ZrSn$_2$PtSe$_8$ (P2/m, #10) by HSE12 -> calculated smallest direct gap 1.181 eV
layered perovskite strontium pyroniobate (Cmc2$_1$, #36), under uniaxial strain of -1.6% in the [001] direction by HSE -> calculated smallest direct gap 4.227 eV; vs measured: unstrained Sr2Nb2O7 (layered perovskite, Cmc21): band gap 4.0 eV
In2Si2O7 (C2/m), at 3 GPa by HSE -> calculated smallest direct gap 4.953 eV, hole mass (harmonic mean over directions) 1.658 m_e
CsRbLi$_2$Te$_2$ (P4mm, #99) by ωB97X -> calculated smallest direct gap 7.038 eV